Calculated properties

Within r2SCAN with HSE06 band edges, ZnS(110) with a Mo3Ga overlayer (remark: this method failed its lab check) is found to have a Schottky barrier to the conduction band of 1.23 eV and a Schottky barrier to the valence band of 2.13 eV.